Simulation summary

When Mg-doped wurtzite ZnO with Mg on 33.3% of cation sites ((0001)-oriented film at -3% biaxial strain, single Zn32Mg16O48 special quasirandom structure) is calculated with r2SCAN meta-GGA (remark: not checked against measurements), the ε⊥^S (static, E ⊥ c) is 7.03 and the c-axis static dielectric constant, strain-clamped is 7.65.